{"compound": "MnRu₂Se₅", "space_group": "Pmn2₁", "method": "r2SCAN+rVV10", "cell volume per atom [Å³/atom]": 19}
{"compound": "HfMnN₂", "space_group": "I4₁/amd", "method": "r2SCAN+U", "formation enthalpy [eV atom⁻¹]": -1.3}
{"compound": "Cu3RuO4", "space_group": "Pnnm", "method": "DFT (r2SCAN)", "highest magnetic moment on any atom [μB]": 1.05, "magnetization [T]": 0.13, "absolute value of the spin polarization at EF [%]": 100, "magnetic energy difference ΔE = E_other − EFM (lowest-energy other order) [meV per magnetic atom]": -54}
{"compound": "Co₂O₅P", "space_group": "C2/c", "method": "r2SCAN+U", "calculated energy band gap [eV]": 1.3}
{"compound": "BeGeW2Te6", "space_group": "P-1", "method": "r2SCAN+rVV10", "cell volume per atom [Å³/atom]": 27}
{"compound": "AlCo₄GaU₄", "space_group": "P4/m", "method": "DFT (r2SCAN)", "modulus of rigidity [GPa]": 33, "elastic modulus [GPa]": 90}
{"compound": "LiLa2Cr3O6(CO3)2", "space_group": "P-1", "method": "DFT (r2SCAN)", "remark": "the magnetic order is undecided", "highest magnetic moment on any atom [μB]": 2.38, "magnetization [T]": 0.00, "magnetic energy difference ΔE = E_other − EFM (lowest-energy other order) [meV per magnetic atom]": -75}
{"compound": "InPaO4", "space_group": "C2/c", "method": "DFT (r2SCAN)", "cell volume per atom [Å³/atom]": 13}
{"compound": "CRe₂Ta", "space_group": "I4/mmm", "method": "DFT (r2SCAN)", "modulus of rigidity [GPa]": 178, "elastic modulus [GPa]": 456}
{"compound": "Ni2Pd3", "space_group": "P4/nmm", "system": "double counting: fixed, bands: pbesol, kelvin: 600", "method": "PBEsol+DMFT at 600 K with a fixed double counting, paramagnetic", "PM-state E_gap (DMFT) [eV]": 0.0, "mass enhancement m*/m from DFT+DMFT": 1.98, "coefficient of the T-linear electronic heat capacity per formula unit in DMFT [mJ/(mol K²)]": 60.5, "largest screened local moment along one axis from paramagnetic DMFT [μB]": 0.60, "largest instantaneous local magnetic moment along one axis from DMFT [μB]": 1.08}
{"compound": "Ge₃Sb₂₃Se₄₃Ta", "space_group": "R3", "method": "r2SCAN+rVV10", "exfoliation energy [meV/Å^2]": 7.3, "monolayer ionization potential [eV]": 5.61, "net magnetic moment per unit area of a freestanding monolayer [μB per nm²]": 0, "calculated bandgap difference ΔEg (isolated layer minus bulk crystal) [eV]": 0.09, "vacuum level difference across the freestanding monolayer [eV]": 0.08}
{"compound": "Sn2NbSiS6", "space_group": "P1", "method": "r2SCAN+rVV10", "ρ_calc [g/cm3]": 4.04, "ΔE vs. competing phases [meV atom⁻¹]": 42, "cohesive energy Ec [eV atom⁻¹]": 4.47, "density of states at the Fermi level [per eV per atom]": 0.17}
{"compound": "BeF₄LiO₂P", "space_group": "Fdd2", "method": "r2SCAN0", "calculated energy band gap [eV]": 9.4}
{"compound": "iron(III) oxybromide", "space_group": "Pmmn", "method": "r2SCAN+U+rVV10", "total magnetic moment per atom [μB per atom]": 0.0}
{"compound": "alpha-titanium sesquioxide", "method": "hybrid DFT (HSE06)", "formation enthalpy [eV atom⁻¹]": -3.1, "experimental value": "formation enthalpy = -1521.9 kJ/mol, or -3.1547 eV/atom"}
{"compound": "CoCsH₃K", "space_group": "Pnnm", "method": "DFT (r2SCAN)", "cell volume per atom [Å³/atom]": 24}
{"compound": "AgKNO₄Rb", "space_group": "P-1", "method": "DFT (r2SCAN)", "cell volume per atom [Å³/atom]": 19}
{"compound": "Ge₅Pt₄", "space_group": "P2₁/m", "method": "DFT (r2SCAN)", "total magnetic moment per atom [μB per atom]": 0.0}
{"compound": "RuSiTi₂", "space_group": "Cm", "method": "DFT (r2SCAN)", "formation enthalpy [eV atom⁻¹]": -0.8}
{"compound": "FLiNiO", "space_group": "Pmmn", "method": "r2SCAN+U", "formation enthalpy [eV atom⁻¹]": -2.1}
{"compound": "TiRu2", "space_group": "P63/mmc", "method": "DFT (r2SCAN)", "formation enthalpy [eV atom⁻¹]": -0.2}
{"compound": "lithium manganese(III) oxide", "space_group": "C2/c", "method": "r2SCAN+U", "bulk modulus K [GPa]": 92}
{"compound": "AlBCo", "space_group": "Pnma", "method": "DFT (r2SCAN)", "formation enthalpy [eV atom⁻¹]": -0.3}
{"compound": "Pr2B4O8ICl", "space_group": "P1", "method": "r2SCAN+rVV10", "bulk modulus K [GPa]": 78}
{"compound": "O₃VZr", "space_group": "R3c", "method": "r2SCAN+U", "highest magnetic moment on any atom [μB]": 2.12, "magnetization [T]": 0.00, "magnetic energy difference ΔE = E_other − EFM (lowest-energy other order) [meV per magnetic atom]": -51}
{"compound": "LiAl(SO₃)₂·10H₂O", "space_group": "P1", "method": "r2SCAN+rVV10", "ρ_calc [g/cm3]": 1.99, "ΔE vs. competing phases [meV atom⁻¹]": 51, "cohesive energy Ec [eV atom⁻¹]": 3.88}
{"compound": "Pt₄ThZr₃", "space_group": "Pmc2₁", "method": "DFT (r2SCAN)", "formation enthalpy [eV atom⁻¹]": -1.2}
{"compound": "LiMnSe₂", "space_group": "Pbcn", "method": "DFT (r2SCAN)", "formation enthalpy [eV atom⁻¹]": -1.0}
{"compound": "Mn₃P₄RuTi", "space_group": "C2/m", "method": "r2SCAN+rVV10", "cell volume per atom [Å³/atom]": 14}
{"compound": "1T-silicon ditelluride", "space_group": "P-3m1", "system": "no spin", "method": "r2SCAN+rVV10", "formation enthalpy [eV atom⁻¹]": 0.0}
{"compound": "CsZn4Fe5S12", "space_group": "P1", "method": "DFT (r2SCAN)", "formation enthalpy [eV atom⁻¹]": -0.8}
{"compound": "Sb₂SiTi₅", "space_group": "Pnma", "method": "DFT (r2SCAN)", "cell volume per atom [Å³/atom]": 18}